Calculated properties

Q: What does HSE give for an O vacancy holding one H (charge 0; as H on metal; the missing O was bonded to 2 Ga and 1 Zn; nearest metals Ga at 1.8 Å, Ga at 1.8 Å, Ga at 3.5 Å, Zn at 3.6 Å and Zn at 3.6 Å) in amorphous Ga-Zn oxide (Ga:Zn = 1:1) (remark: not checked against measurements; a learned potential made the glass)?
A: The energy relative to the average of the two neighboring charge states (positive if this form is never stable) is 0.73 eV.

Task: estimate the HSE result for interstitial H (charge 0; as H on metal; nearest metals Zn at 1.8 Å, Ga at 2.6 Å, Ga at 2.7 Å, Ga at 2.9 Å and Zn at 3.1 Å) in amorphous 2:3:1 indium-gallium-zinc oxide (remark: not checked against measurements; a learned potential made the glass).
Answer: energy relative to the mean of the two neighbouring charge states, positive if this form is never stable, counting only the hydride at -1 2.00 eV